DFT-r2SCAN gives a neutral hafnium antisite on the yttrium site in HfY2P3 (I4/mmm, No. 139) (30-atom cell, from the pure elements) a defect formation enthalpy ΔH_f of 1.05 eV.

DFT-PBEsol predicts that BiPd2 (Cmc21, No. 36) has a ΔH_f of -0.23 eV/atom.

DFT (LDA) predicts that the (110) facet of vanadium(III) nitride (VN) (I41md, No. 109) (4.7 Å film) has a CBM depth below vacuum of 3.70 eV.

DFT-r2SCAN gives the (010) Cu5Pd6V surface (Cmmm, No. 65) (17.5 Å film) an average nearest-neighbour interatomic distance of 2.578 angstrom, a film thickness (nucleus to nucleus) of 15.76 angstrom and a separation of the closest pair of atoms of 2.524 angstrom.